Computed values

The (01-12) surface plane of LuFe2Co (R-3m) was studied in r2SCAN meta-GGA, where its surface energy per unit area equals 2.03 J m⁻².